Computed values

Q: What does rSCAN give for a (001)-oriented B1 ZnO surface (10.7 Å slab)?
A: The electron affinity is 3.97 eV.
In the lab, ZnO (wurtzite, P63mc) shows an electron affinity of 4.57 eV (298 K).

Q: What does r²SCAN give for a (11-20)-oriented Si$_{3}$GeSn$_{2}$ surface in P3m1, No. 156 (H-terminated 4.1 Å slab)?
A: The distance between the film's outermost nuclei other than H is 2.386 Å and the shortest distance between two atoms other than H is 2.348 Å.

Q: What does PET-OMat-S+D3(BJ) (machine-learned potential) give for HfSnS$_{2}$Se$_{2}$ in Pm, No. 6?
A: The volume is 23.8 Å³/atom.

Q: What does rev-vdW-DF2 give for the (001) surface of HfZrN2 in Pmmn (16.5 Å film)?
A: The work function is 3.53 eV.

Task: estimate the r²SCAN result for a (100)-oriented BaMgSi surface in P4/nmm, No. 129 (9.2 Å slab).
Answer: surface energy 0.81 J/m2

Q: What does SCAN give for a sheet of Si$_{4}$H?
A: The electron affinity is 3.73 eV.

Q: What does PET-MAD-S 1.6 (machine-learned potential) give for Zr4NbC3N2 in Imm2?
A: The shear modulus (Hill average) is 157.9 GPa, the Young's modulus (Hill average) is 387.2 GPa, the highest zone-centre vibration of the computed cell is 584.8 cm⁻¹, the Poisson's ratio (Hill average) is 0.226, the longitudinal speed of sound in a polycrystal is 7.979 km/s and the transverse speed of sound in a polycrystal is 4.745 km/s.

Task: estimate the PET-MAD-S 1.6 (machine-learned potential) result for a (001)-oriented Fe surface in Fm-3m, No. 225 (11.9 Å slab).
Answer: surface energy 3.63 J/m2
Experiment gives Fe (bcc, Im-3m) a mean surface energy of 2.1 J/m².